Calculated properties

- Sr2RhC2 (space group P-3m1): r²SCAN, Reuss's bound at 300 K bulk modulus (Reuss bound) at 300 K calculated with r²SCAN 57.6 GPa
- Ag2InBS4 (space group I-4), gap: HSE06, wavelength: 248, thickness: 500: DFT-r2SCAN computed E_P at the smallest direct gap 2.09 eV
- Ga4ZnV5 (space group P4/mmm): DFT-r2SCAN maximum local moment m_max 1.77 μB, saturation magnetic polarisation J_s 0.00 T, magnitude of the spin polarization at the Fermi level 0.00 %, lowest energy among non-FM spin configurations, referenced to FM -112 meV per magnetic atom
- AgCePO (space group R-3m): r²SCAN+rVV10 mean atomic volume 17.5 A^3/atom
- cadmium gallium selenide (space group I4/m): r²SCAN+rVV10 density 5.29 g/cc, decomposition energy ΔE_d (compound minus competing phases) 87 meV per atom, cohesive energy E_c 3.25 eV/atom; vs experimental value: CdGa2Se4 (defect chalcopyrite, I-4): density 5.32 g/cm³
- NaCl-type cadmium sulphide, temperature: 600, bands: hse06, carriers: holes, doping: 21: r²SCAN's bands fitted to HSE06's (with spin-orbit coupling) band-gap energy of the bands employed, from HSE06 with spin-orbit coupling (SOC) 1.23 eV
- Cd3MnTe4 (space group Pmm2): r²SCAN+rVV10 mean atomic volume 33.6 A^3/atom
- IrSb6O12 (space group R-3): DFT-r2SCAN heat of formation -1.21 eV/atom
- TeSe2 (space group C2): r²SCAN+rVV10 G-modulus 13 GPa, Young's modulus 34 GPa
- In4PtSr (space group Cmcm): DFT-r2SCAN root-mean-square Fermi speed ⟨v_F²⟩^(1/2) 8.03 10⁵ m/s, unscreened plasma frequency along a 5.61 eV, ω_p,b 3.83 eV, ħω_p,c 4.83 eV
- Ga2CuAsTe2 (space group I-4m2): DD-r²SCANH with spin-orbit coupling DD-r2SCANH minimum direct gap minus fundamental gap 0.00 eV
- TmPO4 (space group I41/amd): r²SCAN+rVV10 density 6.43 g/cc, decomposition energy ΔE_d (compound minus competing phases) -209 meV per atom
- In2BaO4 (space group P63), (10-12) facet: DFT-r2SCAN (remark: perhaps lowered by a distortion) surface energy γ 0.92 J/m2
- Ca2W3O8 (space group Cm): DFT-HSE06 computed E_g (direct) 2.27 eV, computed band gap in the presence of spin-orbit coupling 1.98 eV
- ZnLaPO (space group P4/nmm): strained cells' levels (r²SCAN, without spin-orbit coupling) DP constant for holes 3.2 eV
- Ir2Ra3O9 (space group R-3c): DFT-r2SCAN Λ_50 at 300 K (phonon BTE, r2SCAN) 17.6 nm, τ_4ph⁻¹/τ_tot⁻¹ for heat-carrying modes (r2SCAN-BTE, T = 300 K) 14.6 %